Simulation summary

Q: What does LDA give for the TiCuGeSi (1 0 0) surface in P4/nmm (9.0 Å film)?
A: The work function is 4.79 eV.

Q: What does PBEsol give for ZrRu17 in P-6m2 (far pair)?
A: The density of states within about 0.4 eV of the Fermi level is 0.883 states/eV per atom.